Computed values

According to HSE06 on r²SCAN geometries, an In atom (bonded to 6 O; 3.85 Å from the defect) at an O vacancy with one H 2.6 Å away (charge -1; as H on metal; the missing O was bonded to 3 In and 1 Ga; the metals nearest to the vacant site are In at 1.7 Å, Ga at 2.2 Å, In at 2.2 Å, Ga at 2.5 Å and Ga at 3.5 Å) in amorphous InGaO_x (In/Ga = 2/1) (remark: such values missed their lab check, which had only other elements; a learned potential made the glass; metals trap two of the electrons, and in HSE06 such forms are almost never as stable as charge +1) has a quadrupole coupling C_Q of ¹¹⁵In of 124 MHz.
According to optB88-vdW//rev-vdW-DF2, the reaction TiCl4* → TiCl3* + Cl* on Si-terminated C54-TiSi2(111) precovered with 8.8 CH3 per nm² (1.36 nm² cell) (remark: the same calculation in rev-vdW-DF2 missed its lab check on clean surfaces' barriers; the surface itself rearranges; may include a further rebuilding of the surface; it binds differently on the clean surface) has an energy of the transition state less that on the clean surface, both relative to the gas of 1.55 eV.
At the HSE06 hybrid DFT level, an interstitial Zn atom (Zn_{i}) in Al3GaP4 in P-43m, no. 215 (an ordered alloy, with the pure elements as reservoirs) (remark: a lower state may be missing; the guest may have taken a host atom's site; not checked against measurements) shows a formation energy with Fermi level at valence band top (charge 0) of 2.59 eV.
According to r²SCAN on r²SCAN+rVV10 geometries, a surface O atom (bonded to 2 Ga, and to B of the adsorbate; 0.2 Å above the adsorbate-free surface's top heavy atom) beside reacted BCl3 (split into BCl2 (on Ga and O) and Cl (on Ga)) on bare β-Ga2O3(010) (coverage 0.73 per nm²) (remark: the surface is metastable, as it has a lower form; other products may be lower) has a Bader charge of O (ground state) of -1.42 e and a Bader charge of O (with the core hole, counting its charge) of -0.87 e.
At the rev-vdW-DF2 level, a single Ru adatom on 3%-biaxially-tensile-strained monolayer WSe2 (remark: the same calculation in r2SCAN+rVV10 missed its lab check on barriers) shows a hopping diffusion barrier in the easiest direction of 1.072 eV.
At the r²SCAN+rVV10 level, the reaction Ge2H6(g) → GeH3* + GeH3* (dissociative adsorption; GeH3 goes to the Ge atom and GeH3 to the Ga atom) at the two atoms of one dimer (bare Ge and bare Ga) on otherwise hydrogen-covered germanium (001)-(2×1) surface (2.56 nm² cell) shows a length of the new Ge-Ge bond in the product of 2.42 Å and a length of the new Ge-Ga bond in the product of 2.42 Å.
According to r2SCAN meta-GGA, a regular Si-N bond near the interface of nitrided SiO2 on the polar faces of 4H-SiC (0.3 Å into the amorphous SiO2 from interface 1, the Si face, (0001), of 4H-SiC against nitrided SiO2, total charge 0, reaction: among the atoms of Si-N + HCl, a step that breaks Si-C and Cl-H and forms Si-Cl, Si-C and N-H) (remark: one path at one site in one model; the reactants have a lower arrangement; not checked against measurements) has an energy of the initial state relative to the neutral site alone and HCl in the gas of 1.88 eV.
According to CCSD(T)//ωB97X-D3(BJ), the gas-phase dissociative electron attachment e⁻ + CuH(vtms) → Cu(vtms)⁻ (as loosely held pieces) + H (vtms: vinyltrimethylsilane) (remark: not checked against measurements) has a thermochemical threshold energy at 0 K of 2.58 eV.
At the r2SCAN meta-GGA level, TiO2 in P42/mnm, no. 136 (rutile-type structure, in shear on (001) along [010], other stresses relaxed) (remark: past the first instability in r2SCAN) shows a lowest phonon frequency (over a small supercell's wavevectors without the translations, negative if imaginary, at 3.5% shear strain) of -1.69 THz, a lowest phonon frequency (over a small supercell's wavevectors without the translations, negative if imaginary, at 7% shear strain) of -3.57 THz, a lowest phonon frequency (over a small supercell's wavevectors without the translations, negative if imaginary, at 14% shear strain) of -6.01 THz, a lowest phonon frequency (over a small supercell's wavevectors without the translations, negative if imaginary, at 21% shear strain) of -8.58 THz and a lowest phonon frequency (over a small supercell's wavevectors without the translations, negative if imaginary, at 31.5% shear strain) of -12.37 THz.
According to r²SCAN on HSE06 geometries, F incorporated on the O sublattice adjacent to Sc incorporated on the Mg sublattice (F_{O}–Sc_{Mg}) in rocksalt MgO (charge 0, spin 1, about Cs symmetry, nucleus: Sc with 5 O at 2.19 to 2.26 Å and 1 F at 2.34 Å, part of the defect and with the most spin) (remark: not checked against measurements; the ground state is unsure) has a quadrupole coupling eQVzz/h of ⁴⁵Sc of 14.5 MHz.
According to PBEsol ΔSCF on r²SCAN+rVV10 geometries, a C atom (bonded to H and 2 C, and to Si of the surface; one of 2 alike) of intact adsorbed aniline on bare Si(111), with adatoms and rest atoms (2×2) (coverage 0.65 per nm²) (remark: not checked against measurements; the real surface's full reconstruction is left out) has a core-level C 1s binding-energy shift (relative to C bonded to H and 2 C in gaseous aniline, a mean over 2 such atoms) of -0.85 eV.
At the DFT (PBEsol) level, niobium atoms randomly occupying iridium lattice sites in Ir in Fm-3m, no. 225 (2.9 per 100 lattice sites) shows a typical distance from Nb to the nearest Nb of 4.51 Å, a typical distance from Nb to the nearest Ir of 2.69 Å and a typical distance from Ir to the nearest Ir of 2.69 Å.
According to RPBE//rev-vdW-DF2, Ni(tmeda)Cl2* + Al(CH3)2* → Ni(tmeda)Cl* + Al(CH3)2Cl* over Al-terminated NiAl(100) (tmeda: tetramethylethylenediamine) (remark: the barrier may be far too high, as the path may not begin at the reactant's lowest pose; only an estimate, as no saddle converged) has an activation barrier from the separately adsorbed reactants of 0.67 eV.
According to LAK on r²SCAN geometries, an O atom (bonded to 2 Ga and 1 Zn; 3.19 Å from the defect) at an O vacancy (charge +2; the missing O was bonded to 1 In, 1 Ga and 1 Zn; nearest metals Zn at 2.5 Å, In at 2.8 Å, Ga at 2.9 Å, Ga at 3.2 Å and Zn at 3.3 Å) in amorphous multicomponent oxide with In, Ga and Zn cations in a mole ratio of 1:2:1 (remark: such values missed their lab check; a learned potential made the glass) has a quadrupole coupling C_Q of ¹⁷O of 3.59 MHz.
At the harmonic transition-state theory on optB88-vdW//rev-vdW-DF2 level, the reaction Ru(cod)(CO)3* → Ru(CO)3* + cod* on Ru(0001) precovered with 7.5 NH per nm² (1.59 nm² cell, cod: 1,5-cyclooctadiene) (remark: the same calculation in rev-vdW-DF2 missed its lab check on clean surfaces' barriers; the layer has a lower arrangement that the search missed; only an estimate, as no saddle converged; may be too fast, as any rise to the separated fragments isn't counted) shows a log10 of the reaction probability per collision from the gas (300 °C, if the layer doesn't block it) of 0.0.
According to transition-state theory on RPBE, an isolated W atom adsorbed on Rh(111) covered by two pseudomorphic Cu overlayers (remark: not checked against measurements; the adatom is metastable, as it's lower once it enters or rearranges the surface; it's partly embedded in the top layer; functionals disagree on its spin; the added element's arrangement is assumed; the prefactor is assumed, and may be tenfold off) has a rate per path of exchange with a surface atom (25 °C) of 3.2e+08 s⁻¹, a rate per path of exchange with a surface atom (100 °C) of 2.9e+09 s⁻¹, a rate per path of exchange with a surface atom (250 °C) of 3.9e+10 s⁻¹ and a rate per path of exchange with a surface atom (400 °C) of 1.8e+11 s⁻¹.
At the RPBE level, Re_3 on clean W-terminated WC(0001) (lowest form found, unreacted with the surface) (remark: the same calculation in r2SCAN+rVV10 missed its lab check) shows a binding energy per atom against isolated adatoms (positive if bound) of 0.09 eV, an energy to detach one atom as an isolated adatom of 0.42 eV, an energy per atom relative to the bulk metal of 1.34 eV and a binding energy per atom against free atoms (positive if bound) of 5.71 eV.
According to HSE06 on r²SCAN geometries, an O atom (bonded to 1 In, 1 Ga and 2 Zn; 3.37 Å from the defect) at an O vacancy holding two H (charge +2; as one H on metal and a hydroxyl; the missing O was bonded to 1 In, 2 Ga and 1 Zn; nearest metals Ga at 1.8 Å, Ga at 2.3 Å, In at 2.4 Å, Zn at 2.8 Å and Ga at 3.4 Å) in amorphous multicomponent oxide with In, Ga and Zn cations in a mole ratio of 2:3:1 (remark: such values missed their lab check; a learned potential made the glass) has a quadrupole coupling C_Q of ¹⁷O of 1.10 MHz.
At the r2SCAN meta-GGA level, a Ga atom (bonded to 5 O; 3.17 Å from the defect) at interstitial H (charge -1; as H on metal; nearest metals Ga at 1.5 Å, Zn at 2.2 Å, Ga at 2.7 Å, Ga at 3.2 Å and Zn at 3.7 Å) in amorphous GaZnO_x (Ga/Zn = 2/1) (remark: not checked against measurements; a learned potential made the glass; usually not the lowest form at this charge; without the cell's charged background, about 0.2 eV higher per unit of positive charge; with the core hole its sign may differ) shows an initial-state Ga 1s binding-energy shift (relative to its element's mean in the defect-free film) of -0.24 eV and an initial-state Ga 1s binding-energy shift (relative to the same atom without the defect) of -0.09 eV.
According to harmonic transition-state theory on r²SCAN+rVV10//rev-vdW-DF2, the decomposition of surface-bound MoCl4 to surface-bound MoCl3 and Cl on Mo(110) with 14.3 coadsorbed Al atoms per nm² (1.12 nm² cell) (remark: the same calculation in rev-vdW-DF2 missed its lab check on clean surfaces' barriers; it may split as it lands; may be too fast, as any rise to the separated fragments isn't counted; further bonds break past the saddle) has a log10 of the forward rate constant in s⁻¹ (200 °C) of 7.0, a log10 of the forward rate constant in s⁻¹ (300 °C) of 8.1 and a log10 of the forward rate constant in s⁻¹ (400 °C) of 8.8.
At the PBEsol on HSE06 geometries level, F incorporated on the O sublattice adjacent to Lu incorporated on the Hf sublattice (F_{O}–Lu_{Hf}) in baddeleyite-type HfO2 (charge +1, spin 1/2, on the O site with 3 Hf at a mean 2.08 Å, about C1 symmetry, nucleus: Hf with 7 O at 2.04 to 2.26 Å, 3.51 Å from the atom with the most spin) shows a net spin on the atom (in its Voronoi cell) of -0.004 electrons.
At the HSE06 on r²SCAN geometries level, a Zn atom (bonded to 5 O; 2.81 Å from the defect) at interstitial H (charge -1; as a hydroxyl; nearest metals Zn at 2.4 Å, In at 2.5 Å, Zn at 2.8 Å, Zn at 2.8 Å and Zn at 2.9 Å) in amorphous InZnO_x (In/Zn = 2/1) (remark: such values missed their lab check; a learned potential made the glass; it may ionize in a larger cell; metals trap two of the electrons, and in HSE06 such forms are almost never as stable as charge +1; includes a lasting rearrangement of the glass) shows a quadrupole coupling C_Q of ⁶⁷Zn of -23.5 MHz.
At the LAK on r²SCAN geometries level, a Ga atom (bonded to 4 O; 3.59 Å from the defect) at interstitial H (charge -1; as a hydroxyl; nearest metals Ga at 2.3 Å, Zn at 2.6 Å, Zn at 2.7 Å, Ga at 2.7 Å and Ga at 3.4 Å) in amorphous GaZnO_x (Ga/Zn = 1/5) (remark: such values missed their lab check; a learned potential made the glass; metals trap two of the electrons, and in HSE06 such forms are almost never as stable as charge +1) shows a quadrupole coupling C_Q of ⁷¹Ga of -17.6 MHz.
At the r²SCAN ΔSCF on r²SCAN+rVV10 geometries level, a C atom (in C5H5; bonded to H and 2 C; C-C 1.41 Å) of reacted NiCp2 (split into C5H5Ni (on N) and C5H5 (on Ti)) on pristine TiN(100) (coverage 0.86 per nm²) (remark: not checked against measurements; other products may be lower) shows a core-level C 1s binding-energy shift (relative to C bonded to 4 H in gaseous CH4, after adding the adsorbate-free surface's work function) of -3.89 eV, an initial-state part of the C 1s shift (relative to C bonded to 4 H in gaseous CH4, after adding the adsorbate-free surface's work function) of -0.16 eV and a final-state (screening) part of the C 1s shift (relative to C bonded to 4 H in gaseous CH4, after adding the adsorbate-free surface's work function) of -3.73 eV.
At the B3LYP-D4/C-PCM level, the wet-etch step in which aqueous OH⁻ breaks the Ga-N bond of the GaN cluster model Ga(OH)F(H2O)-NHGa(OH)2(H2O) (3 further explicit waters, etchant at 1 mol/L, hydrolysis) (remark: this method missed its lab check; the metal has fewer neighbors than in many solids, so may react far more easily than its film; the metal may hold too few waters; ωB97M-V's barriers on metals are below measured ones; forms with a further bridge, which can be much lower, were left out) shows a Gibbs energy rise at 25 °C (between the two points that set ωB97M-V's barrier) of 62.1 kJ/mol.
According to r²SCAN-D4/SMD//B3LYP-D4 with no outer waters, the aqueous conversion of [Ce(C6H5O3)(H2O)6]²⁺ (dodecahedral, doublet, ligand bound by 1 carbonyl O and 1 phenolic O) to [Ce(C6H5O3)(H2O)7]²⁺ (dodecahedral, doublet, ligand bound by 1 phenolic O) (balanced by liquid water; ligand, in any protonation state: maltolate) (remark: not checked against measurements; Ce's f orbital was held fixed, which can move it by several kJ/mol) has a standard Gibbs energy change at 25 °C of 19.3 kJ/mol.
At the LAK on r²SCAN geometries level, a Zn atom (bonded to 5 O; 3.86 Å from the defect) at an O vacancy (charge 0; the missing O was bonded to 3 In and 1 Zn; nearest metals Zn at 1.6 Å, In at 2.1 Å, In at 2.3 Å, In at 2.8 Å and In at 2.9 Å) in amorphous multicomponent oxide with In, Ga and Zn cations in a mole ratio of 5:1:6 (remark: such values missed their lab check; a learned potential made the glass) shows a quadrupole coupling C_Q of ⁶⁷Zn of 31.0 MHz.
At the r²SCAN-D4/SMD//B3LYP-D4 with no outer waters and a literature proton hydration energy level, the formation of neutral [Mg(C2H4NO2)(OH)(H2O)3] and H⁺ from the [Mg(C2H4NO2)(H2O)4]⁺ cation in water (ligand, in any protonation state: glycinate) (remark: the same calculation in ωB97M-V/SMD missed its lab check; the method's mean absolute error on like measurements is 4.0 log units) shows a pKa at 25 °C of 14.2.
According to HSE06-D3(BJ)//r²SCAN+rVV10 with a ωB97M-V cluster correction, the etch step (*N)3SiF + HF(g) → (*N)2SiF2 + *NH (HF breaking the Si-N back bond, with a neighbouring group of the surface as the proton's relay) on NH2/NH-terminated β-Si3N4(10-10) (4.5 NH2/nm², 4.5 NH/nm²) (1.32 nm² cell) (remark: r2SCAN+rVV10 missed its lab check on barriers) has an activation barrier (from the adsorbed state) of 2.18 eV, a transition-state energy (relative to the separated reactants) of 1.34 eV and a reverse barrier of 1.67 eV.
At the RPBE ΔSCF on r²SCAN+rVV10 geometries level, a Cl atom (in Cl2Sn; bonded to Sn, and to Si of the surface; one of 2 alike) of reacted SnCl4 (split into Cl2Sn (on Co and Si) and 2 × Cl (on Co and Si)) on bare CoSi2(111), ending in a Si-Co-Si trilayer (coverage 0.91 per nm²) (remark: its lab check passed, but had no case like this; other products may be lower) shows a core-level Cl 2p3/2 binding energy (from the Fermi level, calibrated to one measured line) of 198.66 eV.
At the r2SCAN meta-GGA level, an O atom (bonded to 1 In and 2 Ga; 3.06 Å from the defect) at an O vacancy (charge 0; the missing O was bonded to 3 Ga; nearest metals Ga at 1.4 Å, Ga at 1.8 Å, Ga at 2.2 Å, Ga at 3.4 Å and Ga at 3.4 Å) in amorphous InGaO_x (In/Ga = 1/5) (remark: not checked against measurements; a learned potential made the glass; with the core hole its sign may differ) shows an initial-state O 1s binding-energy shift (relative to its element's mean in the defect-free film) of -0.07 eV and an initial-state O 1s binding-energy shift (relative to the same atom without the defect) of 0.17 eV.
According to TASK on r²SCAN geometries, Zn2SnO4 (P4122) with Ti at 3.1×10²¹ cm⁻³ on 25% of Sn sites (periodic array of neutral dopants, at the undoped r2SCAN lattice, no spin-orbit coupling) (remark: the same calculation in HSE06 missed its lab check) has a calculated change in the band gap on doping (between the host-like band edges) of 0.340 eV.